added bromine atom in amorphous Ta36Si14N50, in one cell, at the most stable site, with nearby atoms Ta 2.60, Ta 2.65, Ta 2.75, N 2.82, Ta 2.91, N 2.92, N 2.93, N 2.99 Å away by DFT (r2SCAN) (remark: a most stable site has a host atom moved to another place, and a lower one may have been missed; a learned potential made the glass) -> vibrational frequency of Br in the fixed host (lowest of three modes) 150 cm⁻¹, vibrational frequency of Br in the fixed host (middle of three modes) 163 cm⁻¹, vibrational frequency of Br in the fixed host (highest of three modes) 223 cm⁻¹